Calculated properties

| formula | space group | method | reflectance at 450 nm [%] | reflectance at 550 nm [%] | reflectance at 633 nm [%] | reflectance at 650 nm [%] |
|---|---|---|---|---|---|---|
| HfZrGa | Fmmm | r²SCAN | 49 | 44 | 48 | 49 |
| Y3Ni2Ga4 | C2/m | r²SCAN | 46 | 49 | 55 | 56 |
| TaNiTe5 | Cmcm | r2SCAN+rVV10 | 39 | 44 | 48 | 48 |
| NbCrRuZn | F-43m | r²SCAN | 53 | 50 | 57 | 58 |
| CaY2Ir9 | R-3m | r²SCAN | 59 | 63 | 67 | 67 |
| Sr6Mg7 | R-3m | r²SCAN | 63 | 71 | 78 | 79 |
| La2YZnO | P4/mmm | r²SCAN | 59 | 64 | 62 | 61 |
| Y5Ga2Sn2 | Cmce | r²SCAN | 37 | 41 | 50 | 51 |